Computed values

compound, system, functional, remark, ¹⁷O C_Q [MHz]
"a-InGaZnO4 (low density, 5.53 g/cc)", "O atom (bonded to 1 Ga and 2 Zn; 3.61 Å from the defect) at an O vacancy (charge +2; the missing O was bonded to 2 In and 1 Ga; nearest metals In at 2.1 Å, In at 2.5 Å, Ga at 2.6 Å, Ga at 3.2 Å and Zn at 3.6 Å)", LAK on r²SCAN geometries, such values missed their lab check; a learned potential made the glass; includes a lasting rearrangement of the glass, 5.14